1. orthorhombic SeO2 (space group Pmc2_1, No. 26), +2% uniaxial strain along [010]: HSE06+D3 calculated E_gap 5.21 eV
2. AgCuAsO4 (space group I-4): PBEsol+SOC calculated E_gap 0.00 eV
3. Ti4Ru3Cu (space group Pmmm): MS0 calculated E_gap 0.00 eV
4. cubic RbTaF6 (space group Fm-3m, No. 225): DFT-HSE06 calculated E_gap 8.71 eV
5. LuZr2N3 (space group I4/mmm): DFT-HSE06 calculated E_gap 0.00 eV
6. tetragonal Mg3BN3 (space group P4/mmm, No. 123), -1.6% biaxial strain in the (001) plane: MN12-SX calculated E_gap 1.52 eV
7. tetragonal BaAlGaSn2 (space group I-4m2, No. 119), on the lattice of BaMgGaSn2: DFT-HSE06 calculated E_gap 0.00 eV
8. trigonal SnGe2STe2 (space group P3m1, No. 156), at 1 GPa: DFT-HSE06 calculated E_gap 0.78 eV